Compound; Symmetry; System; Functional; Remark; Result
In3GaP2Sb2; Pmm2, no. 25; -; DFT-r2SCAN; -; lowest Γ-point phonon frequency excluding acoustic modes (imaginary reported as negative) 36.03 cm-1
rhodium monoboride; P63/mmc, no. 194; -; DFT-PBEsol; -; lowest Γ-point phonon frequency excluding acoustic modes (imaginary reported as negative) 213.6 cm-1
Na2MoF5; P4/mmm, no. 123; -; DFT-r2SCAN; not the ground state; lowest Γ-point phonon frequency excluding acoustic modes (imaginary reported as negative) -132.6 cm-1
Sn2S3Te; P3m1; -; r2SCAN+rVV10; -; lowest Γ-point phonon frequency excluding acoustic modes (imaginary reported as negative) 22.91 cm-1
tellurium; P3121, no. 152; pressure: 1 GPa; DFT (LDA); -; lowest Γ-point phonon frequency excluding acoustic modes (imaginary reported as negative) 77.93 cm-1
TaNbPd3; Cmcm, no. 63; -; DFT-r2SCAN; -; lowest Γ-point phonon frequency excluding acoustic modes (imaginary reported as negative) 81.46 cm-1
Ti2RuZn; P4/mmm; -; DFT-HSE06; -; lowest Γ-point phonon frequency excluding acoustic modes (imaginary reported as negative) 158.2 cm-1
Ba5Sb4O15; P-3m1; -; PET-MAD-S 1.6+D3(BJ) (machine-learned potential); -; lowest Γ-point phonon frequency excluding acoustic modes (imaginary reported as negative) 64.53 cm-1
In2Al2PSb3; P3m1, no. 156; -; DFT-HSE06; -; lowest Γ-point phonon frequency excluding acoustic modes (imaginary reported as negative) 34.78 cm-1
Pt8Ni2ZnHg; I4/mmm, no. 139; -; DFT-r2SCAN; -; lowest Γ-point phonon frequency excluding acoustic modes (imaginary reported as negative) 53.37 cm-1
Ba2GeAl; R3m; -; HISS; -; lowest Γ-point phonon frequency excluding acoustic modes (imaginary reported as negative) 63.13 cm-1
In2GaBi3; I-4m2, no. 119; -; PET-OMat-S (machine-learned potential); "metallic, and in good metals electrons carry most of the heat; the lattice part leaves out scattering by electrons, so may be too high"; "lowest Γ-point phonon frequency excluding acoustic modes (imaginary reported as negative) 24.89 cm-1; average lattice thermal conductivity at 300 K 4.156 W/m·K; basal-plane (⊥ c) lattice thermal conductivity at T = 300 K 4.479 W/m·K; phonon thermal conductivity along the c-axis at 300 K 3.509 W/m·K; direction-averaged lattice contribution to the thermal conductivity at 300 K with every element isotopically pure 4.161 W/m·K"
NaICl6; R-3, no. 148; -; DFT-PBEsol; doubtful; lowest Γ-point phonon frequency excluding acoustic modes (imaginary reported as negative) 66.03 cm-1
VWNbRu; F-43m, no. 216; -; DFT (LDA); -; lowest Γ-point phonon frequency excluding acoustic modes (imaginary reported as negative) 169.8 cm-1
V5Ga; Cmmm, no. 65; -; DFT-PBEsol; -; lowest Γ-point phonon frequency excluding acoustic modes (imaginary reported as negative) 132.9 cm-1
Pb6HgSTe6; R3m; -; GFN1-xTB (tight binding); -; lowest Γ-point phonon frequency excluding acoustic modes (imaginary reported as negative) 34.80 cm-1
Lu2Sn; P63/mmc, no. 194; -; DFT-HSE06; -; lowest Γ-point phonon frequency excluding acoustic modes (imaginary reported as negative) 57.22 cm-1
Li2BaSnO4; I-42m, no. 121; -; rigid-ion Morse (force field); -; lowest Γ-point phonon frequency excluding acoustic modes (imaginary reported as negative) 127.8 cm-1
SrCa2Tl2As4; C2/m, no. 12; -; PET-OMat-S (machine-learned potential); -; lowest Γ-point phonon frequency excluding acoustic modes (imaginary reported as negative) 39.67 cm-1
SrAu2Sn; R-3m, no. 166; -; DFT-HSE06; -; lowest Γ-point phonon frequency excluding acoustic modes (imaginary reported as negative) 49.05 cm-1
zinc-blende cadmium selenide; F-43m, no. 216; -1% equibiaxial strain in (110); DFT-PBEsol; -; lowest Γ-point phonon frequency excluding acoustic modes (imaginary reported as negative) 168.8 cm-1
Cd3Sc3P3SeS2; Cm, no. 8; -; PET-OMat-S (machine-learned potential); -; lowest Γ-point phonon frequency excluding acoustic modes (imaginary reported as negative) 40.05 cm-1
CrCo2Al; Fm-3m; -; DFT-r2SCAN; -; lowest Γ-point phonon frequency excluding acoustic modes (imaginary reported as negative) 251.1 cm-1
indium monotelluride-II; -; -2.4% equibiaxial strain in (111); DFT-PBEsol; -; lowest Γ-point phonon frequency excluding acoustic modes (imaginary reported as negative) 93.54 cm-1